Computed values

- CaNi3ZnC (space group P6/mmm, hexagonal): DFT-r2SCAN bulk resistivity times mean free path along the axis where the product is largest 29.7 ×10⁻¹⁶ Ω m²
- tetragonal NbRu: DFT-r2SCAN bulk resistivity times mean free path along the axis where the product is largest 5.85 ×10⁻¹⁶ Ω m²
- YRuGa (space group Pnma, orthorhombic): DFT-r2SCAN bulk resistivity times mean free path along the axis where the product is largest 24.7 ×10⁻¹⁶ Ω m²
- Ta4GaSiC2 (space group P-6m2, hexagonal): DFT-r2SCAN bulk resistivity times mean free path along the axis where the product is largest 34.7 ×10⁻¹⁶ Ω m²